Calculated properties

Task: estimate the r²SCAN result for a neutral v_{Se} center (next to 3 Hg and 1 Mg) in magnesium mercury zinc selenide (Mg₂HgZn₂Se₅) in #8 (30-atom supercell, elemental reference states).
Answer: formation energy 1.79 eV

Task: estimate the PBEsol+SOC result for a neutral v_{Zn} center in magnesium cadmium zinc oxide (Mg₂CdZnO₄) in #115 (32-atom supercell) (remark: doubtful).
Answer: calculated widest gap near the Fermi level 1.040 eV

Task: estimate the DFT-LDA result for a (001)-oriented surface of intermetallic Rh₄Co in #12 (slab thickness = 11.2 Å).
Answer: work function 5.05 eV

Q: What does r²SCAN give for a neutral Tl_{Te} center (8-fold site) in thallium telluride (Tl₅Te₃) in #140 (32-atom simulation cell, Tl-rich chemical potentials)?
A: The formation energy is -0.36 eV.